PBEsol ΔSCF on r²SCAN+rVV10 geometries predicts that an O atom (in Cl2H2O2V; bonded to H and V; accepting an H bond from O; one of 2 alike) of the adsorbed product of the step O-VOCl2* + H2O → O-VCl2(OH)2* (earlier: VOCl3 binds at O-H and loses Cl as HCl) on α-cristobalite SiO2(101) with 4.9 single silanols per nm² (coverage 0.61 per nm²) (remark: its lab check passed, but had no case like this; the product may have lower forms) has an EB(O 1s) (adsorbate-free surface E_vac = 0, calibrated to one experimental line) of 537.46 eV and an O 1s chemical shift referenced to the substrate's own O 1s line of -0.49 eV.